Calculated properties

crystal; system; functional; remark; result
NO(ads) on tetragonal MoSi2(112), Si termination; lateral cell area: 1.24 nm²; r2SCAN+rVV10//rev-vdW-DF2; "not checked against measurements; the surface itself rearranges; at best metastable in rev-vdW-DF2; lies above a mixture of thinner and denser layers in rev-vdW-DF2"; E_ads per adsorbate at 8.1 nm⁻² (average, negative = bound) -2.48 eV
C2H4-covered Rh(211); lateral cell area: 1.07 nm²; RPBE//rev-vdW-DF2; -; "E_ads per adsorbate at 0.9 nm⁻² (average, negative = bound) -0.93 eV; E_ads per adsorbate at 1.9 nm⁻² (average, negative = bound) -0.89 eV; E_ads per adsorbate at 2.8 nm⁻² (average, negative = bound) -0.88 eV; E_ads per adsorbate at 3.7 nm⁻² (average, negative = bound) -0.67 eV; E_ads per adsorbate at 4.7 nm⁻² (average, negative = bound) -0.52 eV; E_ads per adsorbate at 5.6 nm⁻² (average, negative = bound) -0.38 eV"
NO-covered Ru(10-11); lateral cell area: 0.93 nm²; rev-vdW-DF2; a forced packing, past saturation; E_ads per adsorbate at 16.2 nm⁻² (average, negative = bound) -2.11 eV
AlF-covered Mo(321); lateral cell area: 1.11 nm²; rev-vdW-DF2; not checked against measurements; "E_ads per adsorbate at 0.9 nm⁻² (average, negative = bound) -3.05 eV; E_ads per adsorbate at 5.4 nm⁻² (average, negative = bound) -3.22 eV; E_ads per adsorbate at 10.8 nm⁻² (average, negative = bound) -3.10 eV; E_ads per adsorbate at 12.6 nm⁻² (average, negative = bound) -2.99 eV; E_ads per adsorbate at 14.4 nm⁻² (average, negative = bound) -2.90 eV; E_ads per adsorbate at 16.2 nm⁻² (average, negative = bound) -2.84 eV"
an adlayer of AlF on Al/Rh-terminated RhAl(110); 1.01 nm² cell; optB88-vdW//rev-vdW-DF2; "not checked against measurements; the surface itself rearranges; at best metastable in rev-vdW-DF2"; E_ads per adsorbate at 13.8 nm⁻² (average, negative = bound) -2.06 eV
an adlayer of CO on Ir(111); 1.03 nm² cell; r2SCAN+rVV10//rev-vdW-DF2; -; "E_ads per adsorbate at 1.0 nm⁻² (average, negative = bound) -2.43 eV; E_ads per adsorbate at 3.9 nm⁻² (average, negative = bound) -2.40 eV; E_ads per adsorbate at 5.8 nm⁻² (average, negative = bound) -2.34 eV; E_ads per adsorbate at 7.8 nm⁻² (average, negative = bound) -2.28 eV; E_ads per adsorbate at 9.7 nm⁻² (average, negative = bound) -2.18 eV; E_ads per adsorbate at 11.6 nm⁻² (average, negative = bound) -2.05 eV"
an adlayer of CO on Co/Si-terminated CoSi2(110); 1.21 nm² cell; RPBE//rev-vdW-DF2; not checked against measurements; "E_ads per adsorbate at 0.8 nm⁻² (average, negative = bound) -1.39 eV; E_ads per adsorbate at 3.3 nm⁻² (average, negative = bound) -1.41 eV; E_ads per adsorbate at 4.9 nm⁻² (average, negative = bound) -1.43 eV; E_ads per adsorbate at 5.8 nm⁻² (average, negative = bound) -1.28 eV; E_ads per adsorbate at 6.6 nm⁻² (average, negative = bound) -1.18 eV; E_ads per adsorbate at 8.2 nm⁻² (average, negative = bound) -1.02 eV"
an adlayer of NO on Si-terminated C54-TiSi2(111); 1.36 nm² cell; optB88-vdW//rev-vdW-DF2; "not checked against measurements; the surface itself rearranges; at best metastable in rev-vdW-DF2; lies above a mixture of thinner and denser layers in rev-vdW-DF2"; E_ads per adsorbate at 7.3 nm⁻² (average, negative = bound) -2.26 eV
adsorbed layer of CO on Al-terminated RuAl(100); lateral cell area: 1.07 nm²; rev-vdW-DF2; "not checked against measurements; lies above a mixture of thinner and denser layers in rev-vdW-DF2"; E_ads per adsorbate at 1.9 nm⁻² (average, negative = bound) -0.76 eV